Simulation summary

* Mo(110) with a (2×1) array of threefold-coordinated O adatoms at a coverage of 0.5 ML, reaction BuSH → SBu* + H* (by S-H scission, with the H going to the surface's O; BuSH = butanethiol), A = 1.12 nm² per cell: rev-vdW-DF2//r²SCAN+rVV10 (remark: not checked against measurements) reaction energy to the adsorbed products, relative to the separated reactants -1.60 eV
* surface step AlH(N(CH3)3)* → AlH* + N(CH3)3* on the Al/Sc-terminated Al3Sc(111) surface: optB88-vdW//rev-vdW-DF2 (remark: this method puts whole depositions too far uphill) energy of reaction with all species adsorbed separately -0.02 eV